Calculated properties

| crystal | space group | system | method | remark | result |
|---|---|---|---|---|---|
| BaCuO6I | P312 | S substituting for O, 16.7% S | DFT-PBEsol | - | net spin moment of the cell 2 μB; largest spin moment on one atom 0.806 μB |
| rock-salt GaN | Fm-3m | cadmium replacing gallium, site fraction 1/27 | DFT (LDA) | doubtful: the moment doesn't fit the electron count, so bands are partly filled on this k-mesh | net spin moment of the cell 0.556 μB; largest spin moment on one atom 0.039 μB |
| Mn2InTaO6 | R3 | neutral Ta-on-Mn antisite (6-fold site), 40-atom cell | DFT-PBEsol | doubtful: the moment doesn't fit the electron count, so bands are partly filled on this k-mesh | net spin moment of the cell 4.222 μB; largest spin moment on one atom 4.055 μB |
| Bi2Sb2STe5 | - | neutral vacant bismuth site (next to 2 S and 4 Te) in a sheet, 20 atoms per supercell | r²SCAN+D3(BJ) | doubtful: the moment doesn't fit the electron count, so bands are partly filled on this k-mesh | net spin moment of the cell 0.778 μB; largest spin moment on one atom 0.096 μB |
| Sr3CaF8 | I4/mmm | sodium replacing calcium, site fraction 1/4 | DFT (r2SCAN) | - | net spin moment of the cell 1 μB; largest spin moment on one atom 0.087 μB |
| vacancy-ordered double perovskite Rb2ZrCl6 | Fm-3m | neutral Cl interstitial, 36-atom cell | DFT-PBEsol | - | net spin moment of the cell 1 μB; largest spin moment on one atom 0.341 μB |
| VTe2H | R3m | neutral vacant hydrogen site, 28 atoms per supercell | r²SCAN+D3(BJ) | - | net spin moment of the cell 1 μB; largest spin moment on one atom 0.387 μB |
| B7P2As3Sb2 | R3m | nickel replacing boron (next to 1 As and 3 P), site fraction 1/28 | r²SCAN+rVV10 | doubtful: the moment doesn't fit the electron count, so bands are partly filled on this k-mesh | net spin moment of the cell 0.625 μB; largest spin moment on one atom 0.328 μB |
| CdHgSeTe | P3m1 | chlorine replacing selenium (site 1 of 3), site fraction 1/9 | r²SCAN+rVV10 | doubtful: the moment doesn't fit the electron count, so bands are partly filled on this k-mesh | net spin moment of the cell 0.556 μB; largest spin moment on one atom 0.046 μB |
| RuFeIr4 | Pmmm | neutral vacant iridium site (next to 1 Fe, 7 Ir and 4 Ru), 36 atoms per supercell | DFT-PBEsol | doubtful | net spin moment of the cell 12.19 μB |
| SrSnS3 | R-3 | vanadium replacing tin, site fraction 1/6 | DFT-PBEsol | - | net spin moment of the cell 1 μB; largest spin moment on one atom 0.858 μB |
| sphalerite ZnTe | - | rhodium replacing zinc, site fraction 1/16 | DFT-PBEsol | doubtful: the moment doesn't fit the electron count, so bands are partly filled on this k-mesh | net spin moment of the cell 0.750 μB; largest spin moment on one atom 0.384 μB |